First-principles data

gas-phase dissociative ionization e⁻ + InMe3(C2H4) → InMe2(C2H4) + CH3⁺ + 2 e⁻ | r²SCAN-D4//ωB97X-D3(BJ) (remark: not checked against measurements) | Eth (thermochemical, 0 K) 12.48 eV
third intermediate in the aqueous cleavage of the Si-O bond of Si(OSiH3)2F-OSiH3 (a cluster model of SiO2) by F⁻, 3 further explicit waters, etchant at 1 mol/L, associative path; at this point: adduct | ωB97M-V/SMD//B3LYP-D4 | Wiberg bond index (WBI) for the Si-O bond to the departing group 0.32 | IAO atomic charge at the Si centre 1.89 e | IAO charge on the leaving O -0.83 e
amorphous oxide of In and Zn in the atomic ratio 5:1, hydroxyl's O at interstitial H (charge -1; with two electrons trapped on metals) | LAK ΔSCF on r²SCAN geometries (remark: a learned potential made the glass; most sites may ionize in a larger cell; most sites include a lasting rearrangement of the glass; most sites are probably less stable than at charge +1) | O 1s binding energy shift scatter (1σ, 8 sites) 0.40 eV
the aqueous cleavage of the Si-N bond of Si(OH)3-NH2 (a cluster model of silicon nitride) by water, 2 further explicit waters, in pure water, associative path | ωB97M-V/C-PCM//B3LYP-D4 (remark: this method missed its lab check) | ΔG(separated reactants → reactant complex) at 25 °C 7.4 kJ/mol | G(TS1) − ΣG(isolated reactants) at 25 °C (Si–O bond formation and 2 H transfers) 63.8 kJ/mol | ΔG of the adduct intermediate with respect to the separate reactants at 25 °C -6.3 kJ/mol | Gibbs free energy of TS2 (Si–N bond cleavage) relative to the separated reactants at 25 °C 1.8 kJ/mol | Gibbs free energy of the product complex relative to the separated reactants at 25 °C -40.8 kJ/mol
hydrogen interstitial (H_i) in amorphous In-Zn oxide with In:Zn = 1:3, 153-atom supercell, sample 6 | r²SCAN + transition-state theory (remark: a learned potential made the glass; the activation energy is too high, to judge by measurements) | activation energy for defect diffusion (charge +1, 100–400 °C) 1.56 eV | log10 D0 (cm²/s), q = +1, 100–400 °C -1.2
rock salt Al0.75Sc0.25N with Ti on 12.5% of the cation sites and compensating vacancies on 4.17% of the cation sites, stress-free, one quasi-random Al28Sc12Ti6N48 cell | r2SCAN (remark: the same calculation in HSE06 missed its lab check) | theoretical band gap (counting any defect levels) 0.73 eV
3R-MoS2 in R3m, interstitial F, in the growth that favours it most, with chemical potentials relative to the elements of -2.67 eV for F | r²SCAN+rVV10 with HSE06 band edges (remark: a lower state may be missing; not checked against measurements) | formation energy E_f of the defect with charge +1 for a Fermi level at the top of the valence band 2.21 eV | formation energy E_f of the defect with charge -1 for a Fermi level at the top of the valence band 2.76 eV | defect formation energy E^f for a mid-gap Fermi level 2.04 eV
clean Pt(111), one impact of a neutral 6.8 eV Xe atom, incident at 30° from the normal, on a line that passes 0.53 Å from Pt at the top and 0.58 Å from Pt 2.3 Å below the top, slab at 0 K, at the moment of the greatest force on the projectile | r²SCAN+rVV10 on r²SCAN geometries (remark: not checked against measurements; one trajectory, not a mean) | E_pot − E_pot(slab at rest, projectile at ∞) 3.96 eV
gaseous WCl4⁺, doublet, cation of: tungsten tetrachloride | ωB97X-D3(BJ) | Hirshfeld atomic charge of W 0.66 e | Hirshfeld atomic charge of each Cl 0.08 e | Hirshfeld spin population ρ_spin(W) 0.71 | unpaired spin population on each chlorine from Hirshfeld analysis 0.07
gaseous ReOCl2, name: dichlorooxorhenium | binary-encounter-Bethe (BEB) theory on Hartree-Fock orbitals with an ωB97M-V threshold (remark: not checked against measurements; Hartree-Fock's electronic state may differ from DFT's) | total ionization cross section at an incident electron energy of 10 eV 0.0506 Å² | total ionization cross section at an incident electron energy of 12 eV 0.259 Å² | total ionization cross section at an incident electron energy of 15 eV 1.07 Å² | total ionization cross section at an incident electron energy of 20 eV 3.60 Å² | total ionization cross section at an incident electron energy of 30 eV 7.28 Å² | total ionization cross section at an incident electron energy of 50 eV 10.4 Å²
freestanding HfO2 membrane with (111) faces and 8 cation layers, derived from the monoclinic P21/c polymorph, double-sided H2O adsorption, 4 per side per 49 Å² cell | one-shot HSE06 on r²SCAN+rVV10 orbitals and geometries (remark: not checked against measurements; sensitive to the arrangement of H; the k-mesh can miss a band edge) | E_vac − E_CBM(bulk) averaged over both faces 1.30 eV
α-Al2O3 in R-3c, Nb on Al's site, charge -1, 3 unpaired electrons, no free-carrier scattering, 1e20 defects/cm³, averaged over directions | PBEsol (partly with r²SCAN force constants) + T-matrix and Boltzmann transport (remark: the same calculation in r2SCAN missed its lab check on dopants that give free carriers; the defect's scattering is probably a little low; leaves out scattering by the defect's spin or reorientation) | 300 K lattice thermal conductivity with phonon MFPs boundary-limited to 20 nm 10.2 W/(m·K) | 300 K lattice thermal conductivity with phonon MFPs boundary-limited to 100 nm 15.3 W/(m·K) | 300 K lattice thermal conductivity with phonon MFPs boundary-limited to 1000 nm 21.7 W/(m·K)
Ga2O3 with an amorphous structure, Ga atom (bonded to 5 O; 3.72 Å from the defect) at interstitial H (charge -1; as a hydroxyl; nearest metals Ga at 2.4 Å, Ga at 2.6 Å, Ga at 2.7 Å, Ga at 2.8 Å and Ga at 2.9 Å) | HSE06 on r²SCAN geometries (remark: such values missed their lab check; a learned potential made the glass; metals trap two of the electrons, and in HSE06 such forms are almost never as stable as charge +1; includes a lasting rearrangement of the glass) | ⁷¹Ga quadrupole coupling constant (C_Q) 9.2 MHz
clean Ru(0001), reaction CoCp(CO)2 → Co(C5H5)(CO)* + CO* (CoCp(CO)2 = dicarbonyl(cyclopentadienyl)cobalt) at a full inhibitor layer of (dimethylamino)trimethylsilane (bound by SiMe3(NMe2) → SiC5H14N* + ½ H2; 1.9 per nm²), less one molecule per cell,, 1.57 nm² surface unit cell | rev-vdW-DF2//r²SCAN+rVV10 (remark: not checked against measurements; its electronic state is in doubt) | E(adsorbed products) − E(separated reactants) -3.03 eV
a-SiO2 with a surface OH coverage of 4.1 per nm², reaction OH* + BuSH → SBu* + H2O (BuSH = butanethiol), 1.45 nm² surface unit cell | r²SCAN+rVV10 (remark: this method missed its lab check on barriers; one patch of a glass that a learned potential made; the slab has a lower form) | barrier height measured from the adsorbed state 1.61 eV | ETS relative to the separated reactants 0.67 eV
orthorhombic ReCoB in Pnma, #62, DFT-r2SCAN optimised structure, b0 < a0 < c0 | HSE06 | resistivity–mean free path product for transport along a, constant-λ approximation 26.9 ×10⁻¹⁶ Ω m² | resistivity–mean free path product for transport along b, constant-λ approximation 9.90 ×10⁻¹⁶ Ω m² | (ρ₀λ)_c, constant mean free path 16.5 ×10⁻¹⁶ Ω m² | resistivity-mean free path product ρλ in the constant-λ approximation (from the orientationally averaged conductivity) 15.1 ×10⁻¹⁶ Ω m²
tetragonal (P42/nmc) Hf0.5Zr0.5O2 with Gd on 6.25% of the cation sites and compensating vacancies on 1.56% of the O sites, stress-free, one quasi-random Hf15Zr15Gd2O63 cell | r²SCAN+rVV10 (remark: this method missed its lab check; the tetragonal cell is distorted, and is tetragonal only on average; the cell is held, and may deform if free; the atoms moved further after the cell was relaxed, which leaves some stress) | ⟨ε^S⟩, static relative permittivity 39.6 | ε_min^S (static, smallest principal value) 21.8 | intermediate principal clamped static permittivity ε^S 41.9 | maximum principal static dielectric constant, strain-clamped 55.2
substitutional F on the O site in amorphous In-Zn-O (In:Zn = 1:5), mean over sites, EF = E_CBM, vs. ½F2 and ½O2 | DD-PBE0 (remark: a learned potential made the glass; not checked against measurements) | formation energy in charge state +1 -0.85 eV
MnP-type WP in Pnma, r2SCAN structure, axes b < a < c | r²SCAN + spin-orbit coupling | average carrier speed at the Fermi level 4.52 ×10⁵ m/s
neutral In atom interacting with a neutral Ir atom in vacuum, screened-to-unscreened ratio of the internuclear potential, for the lowest state found | scalar-relativistic r²SCAN (remark: not checked against measurements; lacks spin-orbit coupling, which matters here) | interatomic screening function at 1.8 Å separation 0.000207 | interatomic screening function at 2 Å separation 9.15e-06 | interatomic screening function at 2.2 Å separation -8.13e-05 | interatomic screening function at 2.4 Å separation -0.000126
clean Ir(111), surface Ir atom (bonded to 9 Ir, and to Cl and Ti of the adsorbate; 0.1 Å above the adsorbate-free surface's top heavy atom) beside the adsorbed product of the step TiCl3* → TiCl2* + Cl* (earlier: TiCl4 dissociates at its bond to Cl), 0.98 nm⁻² coverage | PBEsol ΔSCF on r²SCAN+rVV10 geometries (remark: its lab check passed, but had no case like this; the product may have lower forms) | Ir 4f7/2 XPS peak position on a Fermi-referenced binding-energy scale calibrated with one measured line 60.50 eV | EB(Ir 4f7/2) − EB(substrate Ir 4f7/2) -0.31 eV
amorphous MoO3 with 4.1 × 10¹⁴ OH/cm² (model of Mo native oxide), reaction H2 → H* + H*, 1.46 nm² supercell, gas pressure 10 Pa | transition-state theory on r²SCAN+rVV10 (remark: this method missed its lab check on barriers; one patch of a glass that a learned potential made; the product can fall back, so it assumes a further step that takes 1 s; with estimated vibrations) | log10 of net reaction events per site per second at 150 °C, disregarding competing reactions -24.9 | log10 of net reaction events per site per second at 250 °C, disregarding competing reactions -22.3 | log10 of net reaction events per site per second at 350 °C, disregarding competing reactions -20.6 | log10 of net reaction events per site per second at 450 °C, disregarding competing reactions -19.4
a single N adatom on bare TiN(111), ending in Ti | transition-state theory on r²SCAN+rVV10 with rev-vdW-DF2's prefactor (remark: this method missed its lab check on barriers; the program warned about an electronic state; the slab's magnetism may be an artefact) | site-to-site jump frequency per path along the easiest direction at 25 °C 0.075 s⁻¹ | site-to-site jump frequency per path along the easiest direction at 100 °C 51 s⁻¹ | site-to-site jump frequency per path along the easiest direction at 250 °C 87000 s⁻¹ | site-to-site jump frequency per path along the easiest direction at 400 °C 5.4e+06 s⁻¹
reaction AlH(N(CH3)3)* → AlH* + N(CH3)3* on Al-terminated γ-TiAl(110) | optB88-vdW//rev-vdW-DF2 (remark: this method puts whole depositions too far uphill) | reaction energy at infinite separation of the adsorbed species -0.27 eV
amorphous In-Ga-Zn oxide (In:Ga:Zn = 4:1:1), In atom (bonded to 5 O; 3.79 Å from the defect) at interstitial H (charge +1; as a hydroxyl; nearest metals In at 2.6 Å, In at 2.6 Å, In at 2.7 Å, In at 3.2 Å and In at 3.5 Å) | r2SCAN (remark: not checked against measurements; a learned potential made the glass; the structure isn't a minimum in HSE06; without the cell's charged background, about 0.2 eV higher per unit of positive charge; with the core hole its sign may differ) | In 1s BE shift (initial state only) vs. mean In BE of the defect-free film 0.20 eV | defect-induced initial-state shift in the In 1s binding energy of the same atom 0.03 eV
Al3Sc (L12, Cu3Au structure type), Σ5 (310)[001] symmetric tilt GB, Ru on Sc site, areal solute density 1/1.06 nm⁻² | RPBE (remark: not checked against measurements) | change in Griffith work of interfacial separation per solute atom (Rice-Wang, negative if embrittling), solute at the energetically preferred site on either fracture surface -0.16 eV
Si3N4 on polar-face GaN, Ga atom (bonded to 1 H at 1.60 Å and 3 N at 1.95 to 1.96 Å; 2.3 Å from the defect's centre; 0.7 Å into the GaN from the interface at the Ga face (0001) of GaN) at an N vacancy (charge -1; 1.5 Å into the amorphous Si3N4 from the interface at the Ga face (0001) of GaN) in a stack | HSE06 ΔSCF (remark: atoms' shifts narrowly missed their lab check; one small model of the interface; a bond of the stack has broken) | Ga 2p binding energy shift with respect to the same atom without the defect -0.99 eV
single Al impurity in carbon-doped silicon oxide (SiCOH) with 25% CH2 bridging, charge state 0, averaged over the lowest-energy site in each cell | HSE06 on r²SCAN geometries (remark: not checked against measurements; the glass is a bond-switching model) | solution energy referenced to the isolated Al atom -1.20 eV
cubic MgIn3 in Pm-3m, #221 | RPBE (remark: not checked against measurements) | square of the Drude plasma energy, (ħω_p)² 68.8 eV²
amorphous oxide of In and Zn in the atomic ratio 2:1, O atom (bonded to 2 In and 2 Zn; 3.61 Å from the defect) at interstitial H (charge +1; as a hydroxyl; nearest metals Zn at 2.7 Å, In at 2.7 Å, In at 2.9 Å, Zn at 3.0 Å and In at 3.2 Å) | r2SCAN (remark: not checked against measurements; a learned potential made the glass; without the cell's charged background, about 0.2 eV higher per unit of positive charge; with the core hole its sign may differ) | O 1s BE shift (initial state only) vs. mean O BE of the defect-free film 0.00 eV | defect-induced initial-state shift in the O 1s binding energy of the same atom -0.07 eV
bixbyite scandium oxide, pair made of O-site F and a H interstitial (F_{O}–H_{i}), defect charge of 0 | r2SCAN (remark: such values missed their lab check) | initial-state chemical shift of the oxygen 1s binding energy, referenced to the perfect lattice, for the atom with the higher value of 2 distinct kinds lying 4.2 Å from the centre of the defect 0.13 eV | initial-state contribution to the O 1s XPS binding-energy shift from the pristine crystal, averaged over 2 atoms 5.1 Å from the defect centre 0.20 eV | initial-state ΔBE(O 1s) vs. defect-free crystal (single atom at r = 5.6 Å from defect center) 0.16 eV
amorphous oxide of Ga and Zn in the atomic ratio 1:1, Zn atom (with a share of the trapped electrons; neighbours O at 2.00, 2.09 and 2.10 Å; nearest metal Zn at 2.50 Å; 4.71 Å from the defect) at interstitial H (charge -1; as a hydroxyl; nearest metals Ga at 2.3 Å, Zn at 2.5 Å, Zn at 2.8 Å, Zn at 2.9 Å and Zn at 3.0 Å) | LAK on r²SCAN geometries (remark: such values missed their lab check; a learned potential made the glass; metals trap two of the electrons, and in HSE06 such forms are almost never as stable as charge +1; includes a lasting rearrangement of the glass) | ⁶⁷Zn quadrupole coupling constant (C_Q) 20.0 MHz | EFG asymmetry parameter η 0.77